Simulation summary

wurtzite Si0.5Ge0.5 by GW (G0W0@PBE) => calculated band gap 0.92 eV [lab value: Si0.5Ge0.5 (alloy, amorphous): optical gap = 1.43 eV (film, hydrogenated a-Si,Ge:H, about 50 at.% Ge, magnetron sputtered, Tauc plot)]
cubic perovskite RbTaO3 by GGA-PBEsol => calculated smallest direct gap 2.487 eV
zinc-blende GaAs (F-43m), -2.4% biaxial strain in the (001) plane, other dimensions held by PW91 => directional harmonic mean hole mass ⟨1/m_h*⟩⁻¹ 0.052 m₀, strain energy E_s 12.77 meV/atom, direction-averaged in-plane stress σ_ip (positive for tension) -3.788 GPa [lab value: unstrained GaAs (F-43m): hole mass = 0.47 m_e (averaged mass)]
Ti4Ru5Ni (P4/mmm) by GGA-PBEsol => near-Fermi-level density of states (DOS, window half-width ≈ 0.2 eV) 0.782 states/eV per atom, spin polarization around the Fermi energy -12.63 %, maximum local spin moment 0.602 Bohr magnetons
PAsO4 (Pnma) by rev-vdW-DF2 => directional harmonic mean hole mass ⟨1/m_h*⟩⁻¹ 4.138 m₀
PdNi6Cu2Sn3 (P-3m1), -4.5% biaxial strain in the (0001) plane by GGA-PBEsol => a 4.003 Å, lattice parameter c 10.77 Å, ρ 10.46 g/cm^3, mean distance to the closest neighbouring atom 2.450 Å, shortest bond length from Cu to its first coordination sphere 2.431 Å, longest Cu bond length in the first coordination shell 2.723 Å
ordered Zr0.25Hf0.75O2 (Immm) by SevenNet-0 (machine-learned potential) => VRH shear modulus G 90.10 GPa, isotropic Young's modulus in the Voigt–Reuss–Hill (VRH) scheme 233.8 GPa, ν_VRH 0.297, polycrystalline P-wave velocity 6.205 km s⁻¹, transverse elastic wave velocity in the polycrystal 3.332 km s⁻¹, Θ_D (elastic) 472.7 K
V5B2Si (I4/mcm), +2% biaxial strain in the (001) plane, other dimensions held by GGA-PBEsol => near-Fermi-level density of states (DOS, window half-width ≈ 0.4 eV) 0.510 states/eV per atom, strain energy E_s 15.54 meV/atom, direction-averaged in-plane stress σ_ip (positive for tension) 11.01 GPa